- TiSi2 (space group Cmcm), Ca migration by the vacancy mechanism, on Si's site, paired with a vacancy of Si, axes a < c < b: r2SCAN (remark: not checked against measurements; activation energies built on it missed their lab check) energy barrier for migration parallel to [100] 1.89 eV, upper limit of the migration energy within the (010) plane 2.03 eV, upper bound on the barrier to 3D long-range migration, Em 3.26 eV, energy of the highest solute–vacancy exchange transition state above the lowest-energy solute–vacancy pair 1.89 eV
- first transition structure for scission of the Al-N bond of AlF2(H2O)-NHAl(OH)2(H2O), a molecular model of AlN, by the F⁻ ion in water, 3 further explicit waters, etchant at 1 mol/L, a path on which the metal first binds the new group; at this point: Al-F forms and 2 H transfers: ωB97M-V/SMD//B3LYP-D4 Wiberg bond index (WBI) for the Al-N bond to the departing group 0.46, charge of the central Al in Knizia's intrinsic atomic orbital scheme 1.56 e, IAO partial charge of the leaving nitrogen atom -1.06 e, WBI(Al–F, forming) 0.15
- amorphous InGaZnO4 (cooled at 270 K/ps), O atom (bonded to 1 In, 1 Ga and 1 Zn; 2.51 Å from the defect) at an O vacancy (charge +2; the missing O was bonded to 1 In, 1 Ga and 1 Zn; nearest metals Zn at 1.9 Å, In at 2.2 Å, Zn at 2.5 Å, Ga at 3.1 Å and Zn at 3.4 Å): HSE06 on r2SCAN geometries (remark: such values missed their lab check; a learned potential made the glass; includes a lasting rearrangement of the glass) electric quadrupole coupling constant C_Q of the O-17 nucleus 5.61 MHz
- gas-phase addition of NH3 to W((CH3)3CN)2(N(CH3)2)2 giving W((CH3)3CNH)((CH3)3CN)(N(CH3)2)2(NH2): ωB97X-D3(BJ) entropy of reaction at 298 K and 1 bar -187.2 J/(mol K), ΔZPE_rxn 16.0 kJ mol⁻¹